Crystal & System & Theory & Remark & Estimated outward translational kinetic energy of emitted Al$_2$O far from the surface, given a recoil of 11.85 eV [eV] & Estimated outward translational kinetic energy of emitted Al$_2$O far from the surface, given a recoil of 12.24 eV [eV] & Estimated outward translational kinetic energy of emitted Al$_2$O far from the surface, given a recoil of 13.06 eV [eV] & Estimated outward translational kinetic energy of emitted Al$_2$O far from the surface, given a recoil of 13.78 eV [eV] & Estimated outward translational kinetic energy of emitted Al$_2$O far from the surface, given a recoil of 14.8 eV [eV] \\
\hline
initially clean Al(110) with 4.4 O atoms added per nm² & recoil ejection of AlO from the surface, outward normal recoil on the AlO moiety as a whole, bridging ligands shared with neighbours included, surface coordination 1 Al-Al/3 Al-O/1 O-Al, Al 0.94 Å down from the highest atom, 0.90 nm² surface cell, 0 K & r2SCAN molecular dynamics & not checked against measurements & 0.48 & 0.35 & 0.56 & 0.71 & 1.82 \\